First-principles data

## MnEuKH6 [F-43m]
DFT (r2SCAN) results
E_form: -0.34 eV per atom

## AmRa2B6O12 [R-3]
DFT (r2SCAN) results
E_form: -2.82 eV per atom

## magnesiochromite (Cr2MgO4)
r2SCAN+U results
E_form: -2.62 eV per atom
experiment: formation enthalpy = -1771.1 kJ/mol (spinel, 298 K)

## NiCaF4 [I4/mcm]
r2SCAN+U results
E_form: -3.20 eV per atom

## Pd2Ni2Ti2HfAs4 [Pm]
DFT (r2SCAN) results
E_form: -0.78 eV per atom

## InNb2Ta [Cmmm]
DFT (r2SCAN) results
E_form: -0.02 eV per atom

## Pd3CeAs2 [C2/m]
DFT (r2SCAN) results
E_form: -0.89 eV per atom

## Al2Ir2FeCrTi2 [P-4m2]
DFT (r2SCAN) results
E_form: -0.74 eV per atom